{"compound": "GaNbRh2", "space_group": "I4/mmm", "method": "r²SCAN", "Fermi-level DOS projected onto Rh 4d orbitals (per eV per Rh atom)": 0.30, "Fermi-level DOS projected onto Nb 4d orbitals (per eV per Nb atom)": 0.59, "Fermi-level DOS projected onto Ga 4s orbitals (per eV per Ga atom)": 0.004, "Fermi-level DOS projected onto Ga 4p orbitals (per eV per Ga atom)": 0.14}
{"compound": "C28H30MnN6O8S2", "space_group": "P-1", "method": "r²SCAN+rVV10", "ratio of bulk modulus to shear modulus": 3.33, "P-wave velocity VP [km s⁻¹]": 3.66, "transverse acoustic velocity [km s⁻¹]": 1.70, "average sound velocity [km s⁻¹]": 1.91, "characteristic Debye temperature Θ [K]": 263, "theoretical minimum κL [W/m·K]": 0.84}
{"compound": "PdRh2Nb3", "space_group": "P4/mmm", "method": "r²SCAN", "Im ε_inter at ħω = 3 eV": 18, "Im ε_inter at ħω = 5 eV": 13}
{"compound": "Sc2Co", "space_group": "I4/mcm", "method": "r²SCAN", "shear elastic modulus [GPa]": 12.1, "Young's modulus [GPa]": 34.5, "lateral contraction ratio ν": 0.42, "ρ_calc [g/cm³]": 4.40, "hydrostatic bulk modulus [GPa]": 74.5, "elastic anisotropy index Aᵁ": 20}
{"compound": "LaMg6Sn6", "space_group": "Immm", "method": "r²SCAN", "Im ε_inter at ħω = 0.5 eV": 93, "Im ε_inter at ħω = 0.75 eV": 52, "Im ε_inter at ħω = 1 eV": 40, "Im ε_inter at ħω = 1.25 eV": 31, "Im ε_inter at ħω = 1.5 eV": 31, "Im ε_inter at ħω = 2 eV": 29}
{"compound": "C5H18Cl3N5O3RuS", "space_group": "P21", "method": "HSE06", "computed band-gap energy [eV]": 3.41}
{"compound": "InTlHf4C2", "space_group": "P-6m2", "method": "r²SCAN", "Im ε_inter at ħω = 3 eV": 12, "Im ε_inter at ħω = 5 eV": 9.0}
{"compound": "Zn3Ti2Hf", "space_group": "P-3m1", "method": "r²SCAN", "elastic stiffness C11 [GPa]": 230, "elastic stiffness C12 [GPa]": 82.9, "elastic stiffness C13 [GPa]": 59.9, "elastic stiffness C33 [GPa]": 254, "elastic stiffness C44 [GPa]": 47.5, "elastic stiffness C14 [GPa]": 36.0}
{"compound": "ZnCoGe", "space_group": "P4/nmm", "method": "r²SCAN", "Im ε_inter at ħω = 0.5 eV": 21, "Im ε_inter at ħω = 0.75 eV": 18, "Im ε_inter at ħω = 1 eV": 21, "Im ε_inter at ħω = 1.25 eV": 21, "Im ε_inter at ħω = 1.5 eV": 21, "Im ε_inter at ħω = 2 eV": 13}
{"compound": "AlPdSr", "space_group": "Pbcm", "method": "r²SCAN", "Fermi-level DOS projected onto Sr 4d orbitals (per eV per Sr atom)": 0.43, "Fermi-level DOS projected onto Pd 4d orbitals (per eV per Pd atom)": 0.12, "Fermi-level DOS projected onto Al 3p orbitals (per eV per Al atom)": 0.42}
{"compound": "InAuMg3", "space_group": "C2/m", "method": "r²SCAN", "plasma energy [eV]": 5.98, "rms Fermi velocity ⟨v_F²⟩^(1/2) [×10⁵ m/s]": 9.95, "ρ0λ product [×10⁻¹⁶ Ω m²]": 14.5, "minimum plasma energy ħω_p [eV]": 4.98, "largest principal value of ωp [eV]": 7.03, "ρλ product along the best axis [×10⁻¹⁶ Ω m²]": 11.1}
{"compound": "MnHgKBr5", "space_group": "C2/c", "method": "r²SCAN+U+rVV10", "size of the Mn NMR quadrupolar coupling CQ [MHz]": 8.99, "highest zero-field quadrupole resonance frequency of the Mn nuclei [MHz]": 2.39}